First-principles data

Calculations on a neutral Ca vacancy in Ca2Cu4Zn3Al in P-4m2 (30-atom cell, from the pure elements) with r2SCAN+D3(BJ) yield a defect formation energy of 3.38 eV.
With r2SCAN+D3(BJ), we obtain for a neutral P interstitial in In4Al2NP5 in Pm (24-atom cell, from the pure elements) a defect formation energy of 2.04 eV.
Calculations on a neutral Cd vacancy in a sheet of CdMn2Br6 (36-atom cell, from the pure elements) with DFT (PBEsol) yield a defect formation energy of 2.23 eV.
Calculations on a neutral missing Ir atom ($\mathrm{V_{Ir}}$) in Ga$_4$IrRu$_2$Sr in R-3m, No. 166 (32-atom cell, from the pure elements) with SevenNet-0 (machine-learned potential) yield a defect formation energy of 0.74 eV.
With PET-OMat-S (machine-learned potential), we obtain for a neutral In-on-Al antisite in CuInAl4O8 in F-43m (56-atom cell, from the pure elements) a defect formation energy of 3.97 eV.
Calculations on neutral P on the Cu site ($\mathrm{P_{Cu}}$) (next to 10 Cu and 2 P) in Cu$_8$P in I4/mmm, No. 139 (27-atom cell, P-rich) with r2SCAN meta-GGA yield a defect formation energy of 0.34 eV.
With HSE06 hybrid DFT, we obtain for neutral Si on the Ag site ($\mathrm{Si_{Ag}}$) in Ag$_2$Si$_2$Y in I4/mmm, No. 139 (25-atom cell, from the pure elements) (remark: doubtful: it includes the strain energy of another functional's geometry) a defect formation energy of 1.47 eV.
Calculations on a neutral missing Ti atom ($\mathrm{Va_{Ti}}$) (next to 1 Ge and 4 Si) in ordered TiVGe$_{0.5}$Si$_{0.5}$ in P4mm, No. 99 (24-atom cell, from the pure elements) with vdW-DF3-opt2 yield a defect formation energy of 3.93 eV.
With SevenNet-0 (machine-learned potential), we obtain for a neutral V vacancy (site 1 of 2) in HfV3C4 in R-3m (32-atom cell, from the pure elements) a defect formation energy of 4.94 eV.
With r2SCAN+D3(BJ), we obtain for a neutral Mg vacancy (site 1 of 3) in Mg5VO6 in C2/m (36-atom cell, from the pure elements) a defect formation energy of 2.34 eV.
Calculations on a neutral H interstitial in TaW3N4 in Pmm2 (32-atom cell, from the pure elements) with r2SCAN meta-GGA yield a defect formation energy of 1.67 eV.
With r2SCAN+rVV10, we obtain for a neutral native Ni interstitial ($\mathrm{Ni_{i}}$) in As$_2$BaIrNi in I-4m2, No. 119 (25-atom cell, from the pure elements) a defect formation energy of 1.12 eV.
With PET-OMat-S (machine-learned potential), we obtain for a neutral Ar interstitial in AuAg in P-3m1 (36-atom cell, Au-rich) a defect formation energy of 5.32 eV.
Calculations on a neutral missing Ca atom ($\mathrm{V_{Ca}}$) in CaPdRhY in F-43m, No. 216 (32-atom cell, from the pure elements) with vdW-DF2 (remark: doubtful: it includes the strain energy of another functional's geometry) yield a defect formation energy of 1.76 eV.
Calculations on a neutral missing Al atom ($\mathrm{V_{Al}}$) (site 3 of 3) in AgAl$_4$Cu$_3$La$_2$ in P-4m2, No. 115 (30-atom cell, from the pure elements) with r2SCAN meta-GGA yield a defect formation energy of 1.55 eV.
Calculations on a neutral Sr vacancy in BaSrPBr in R3m (28-atom cell, from the pure elements) with AM05 (remark: doubtful: it includes the strain energy of another functional's geometry) yield a defect formation energy of 4.53 eV.